Simulation summary

* slab model of the orthorhombic Pca21 ZrO2 (100) surface (free-standing, 6 cation layers), substitutions of 2 N for 3 O on both sides, 1 per 26 Å² cell on each, polar c-axis: r2SCAN+rVV10 (remark: not checked against measurements) magnitude of the difference between its faces' vacuum levels 0.00 eV
* a free-standing (100) film of 6 cation layers cut from rutile (P42/mnm) TiO2, 2×2 cell, with 5 HF taken up on each face per 54 Å² cell: r2SCAN+rVV10 (remark: not checked against measurements; some molecules are loosely bound and turn easily; sensitive to the arrangement of H) magnitude of the difference between its faces' vacuum levels 0.01 eV, change in ionisation energy from the bare film (from the bulk band edge, mean of both faces) -0.51 eV
* T-phase (P42/nmc) Hf0.5Zr0.5O2 (100) film with 8 layers of metal ions and vacuum on both sides, 1 HF adsorbed on each side of the slab per 37 Å² cell, Hf and Zr on alternating planes, indexed to a 3.6 × 3.6 × 5.2 Å bulk cell: LDA on r2SCAN+rVV10 geometries (remark: not checked against measurements; it may have no barrier to the lower form; sensitive to the arrangement of H; only metastable) magnitude of the difference between its faces' vacuum levels 0.00 eV